r2SCAN+rVV10 run on TiMnOsAl (F-43m, No. 216), (2 2 1) facet finished: surface energy = 2.56 J/m²
r2SCAN run on AgIr2O5 (Pmma) (remark: the magnetic order is undecided) finished: net magnetic moment = 0.03 μB per atom
r2SCAN run on SrSc2O4 (strontium scandate) (Cmcm, No. 63) finished: net magnetic moment = 0.00 μB per atom
r2SCAN+U run on CoVO3 (P-1, No. 2) finished: bulk modulus = 185 GPa